We ran SevenNet-l3i5 (machine-learned potential) on CaRhNiPb2 (space group I-4m2) (remark: doubtful: it relaxed to a cell whose proportions differ from the given one's by over 8%; without LO-TO splitting) and found that its top optical phonon is 179 cm-1.
We ran hybrid DFT (HSE06) on Ca8N4Se (space group F-43m) and found that its volume is 23.1 Å³/atom.